a-S0.5Se0.37Ge0.13 by r2SCAN with HSE06's shift (remark: a learned potential made the glass) => n at 1550 nm 2.253
a-B-C-N-Si (30 at.% C, 18 at.% N and 17 at.% Si, balance B, mass density 3.053 g cm⁻³) by DFT (r2SCAN) (remark: a learned potential made the glass) => dielectric constant κ (static) 13.2
amorphous Sb40Se55Te5 by DFT (r2SCAN) (remark: a learned potential made the glass) => dielectric constant κ (static) 29.8
a-As0.4Se0.35Sb0.25 by DFT (r2SCAN) (remark: a learned potential made the glass) => dielectric constant κ (static) 18.7
amorphous Ge50Si20Se30 by r2SCAN with HSE06's shift (remark: a learned potential made the glass) => n at 1550 nm 3.775
amorphous B35C30Si20N15 at 2.971 g/cm³ by r2SCAN with HSE06's shift (remark: a learned potential made the glass; this method failed a lab check: refractive index) => n at 633 nm 2.875
amorphous silicon aluminum yttrium oxynitride (Al/(Si+Al+Y) = 0.28, Y/(Si+Al+Y) = 0.17, N/(N+O) = 0.5) by r2SCAN+rVV10 (remark: a learned potential made the glass) => gravimetric density 3.438 g/cc, Young's modulus (Y) 160 GPa, average number of nearest neighbors per cation 4.48, average bond length d_avg 1.900 Å, ΔEf -2.20 eV/atom
a-S0.51Ge0.34Ga0.15 by a learned potential => specific mass 3.563 g/cc, number of atoms per unit volume 41.66 atoms/nm³, mean coordination number 3.086
a-S0.5Ga0.2Si0.16Ge0.14 by r2SCAN+rVV10 (remark: a learned potential made the glass) => gravimetric density 3.129 g/cc, Young's modulus (Y) 39.9 GPa, mean coordination number 3.15, average bond length d_avg 2.308 Å, ΔEf -0.440 eV/atom
a-Si0.5La0.29Ti0.21O1.86 by r2SCAN with HSE06's shift (remark: a learned potential made the glass) => calculated band gap energy by the Tauc method 4.59 eV, n at 633 nm 1.824
a-Zn0.67Al0.33O1.16 by r2SCAN+rVV10 (remark: a learned potential made the glass) => gravimetric density 4.514 g/cc, Young's modulus (Y) 94.7 GPa, average number of nearest neighbors per cation 4.11, average bond length d_avg 1.907 Å, ΔEf -2.17 eV/atom
a-Se0.59Ge0.25Ga0.11Si0.05 by r2SCAN+rVV10 (remark: a learned potential made the glass) => gravimetric density 4.475 g/cc, Young's modulus (Y) 25.9 GPa, mean coordination number 2.90, average bond length d_avg 2.427 Å, ΔEf -0.318 eV/atom